Computed values

At the PET-OMat-S (machine-learned potential) level, tetragonal AlRuMo in I4mm shows a bulk modulus of 211 GPa.